First-principles data

ErIr2Si2 (I4/mmm)
functional: r²SCAN
theoretical density: 12.49 g cm⁻³
DOS(E_F): 0.34 per eV per atom

ThTc₂ (P6₃/mmc, hexagonal)
functional: r²SCAN
magnetic moment per atom: 0.00 Bohr magnetons per atom

CrPSe2S (Fdd2)
functional: GGA-PBE
theoretical density: 4.01 g cm⁻³
ΔE vs. competing phases: 33 meV atom⁻¹
cohesive energy per atom: 3.53 eV/atom

K2BiAs (P212121)
functional: r2SCAN+rVV10
B_0: 18 GPa